First-principles data

1. thermal Mo ALD (Mo(N(CH<sub>3</sub>)<sub>2</sub>)4 + N<sub>2</sub>H<sub>4</sub>) on Mo(110), doses: 10 Pa for 2 s then 100 Pa for 10 s, with 5 s purges: a mean-field microkinetic model on rev-vdW-DF2 (worse than guessing on published processes) (remark: this model missed its lab check; the model has no sink for the precursor's carbon, so any that stays limits growth; saturation is unsure, as dense layers rebuild the surface; no growth of Mo, with solid C favoured; that may be false, as this functional puts deposition too far uphill; not yet steady) net Mo loading per cycle at T = 100 °C 0.00 atoms/nm², net Mo loading per cycle at T = 200 °C 0.00 atoms/nm²
2. the gas-phase oxidative addition Ir(CH2CHCH2)(CO)3 + HCl → IrH(CH2CHCH2)Cl(CO)3: CCSD(T)//ωB97X-D3(BJ) (remark: the same calculation in ωB97M-V missed its lab check on transition metals' reaction enthalpies; the path may end in a higher isomer of the product) ΔH<sub>r</sub>(T = 298 K) -22.4 kJ mol⁻¹
3. gaseous Si(SiMe3)Cl3, name: trichloro(trimethylsilyl)silane: ωB97M-V//ωB97X-D3(BJ) silicon 3p content of the orbital containing the added electron in the relaxed negative ion 40 %, chlorine 3p content of the orbital containing the added electron in the relaxed negative ion 32 %, silicon 3s content of the orbital containing the added electron in the relaxed negative ion 20 %, root-mean-square radius of the excess electron's orbital at the optimized anion geometry 2.1 Å
4. amorphous InGaZnO<sub>4</sub> (a-InGaZnO<sub>4</sub>), O atom (neighbours Ga at 1.91 Å (which has 4 O), Zn at 2.02 Å (4 O), In at 2.04 Å (5 O), In at 2.41 Å (6 O)), defect-free, quenched sample 3, 1 eV broadening, energy scale calibrated to ZnO's measured peak: LAK with a full core hole on r²SCAN geometries (remark: such values missed their lab check; a learned potential made the glass) O K-edge absorption onset at a cross section of 0.25 Mb 531.87 eV, center of gravity of the O K-edge absorption from 528 to 548 eV 538.46 eV, O K-edge XAS peak position (1st of 3 peaks) 533.6 eV, O K-edge absorption peak energy (2nd of 3 peaks) 537.6 eV, oxygen K-edge NEXAFS peak position (3rd peak out of 3) 539.4 eV
5. otherwise H-saturated Ge(001)(2×1), reaction SiH4(g) → SiH3* + H* (dissociative adsorption) at the two atoms of one dimer (bare Ge and bare Ge), 2.56 nm² cell: RPBE//r²SCAN+rVV10 (remark: not checked against measurements) adsorption energy before reaction (negative if bound) 0.20 eV, reaction energy with the separated reactants as the zero of energy, to the product -0.98 eV
6. gas-phase ligand exchange Ta((CH3)3CN)(N(CH3)2)3 + AlH3 → TaH((CH3)3CN)(N(CH3)2)2 + AlH2(N(CH3)2): ωB97X-D3(BJ) entropy change at 298 K and 1 bar from the separated reactants to the singlet activated complex of step 2 of 2 -179.9 J/(mol K), vibrational zero-point term in H(TS) − H(separated reactants) for elementary step 2 of 2 along the singlet route 15.8 kJ mol⁻¹
7. gas-phase ion-pair formation e⁻ + GaCl3(OMe2) → GaCl2(OMe2)⁺ + Cl⁻ + e⁻: r²SCAN-D4//ωB97X-D3(BJ) (remark: not checked against measurements) reaction threshold energy from thermochemistry at 0 K 7.48 eV
8. gas-phase reaction SiI3N(CH3)2 → CH3NCH2 + SiHI3: PBE0-D3(BJ) (remark: not checked against measurements) ΔH<sub>r</sub>(T = 298 K) 172.5 kJ mol⁻¹, ΔS<sub>reaction</sub> (T = 298 K, P = 1 bar) 166 J/(mol K)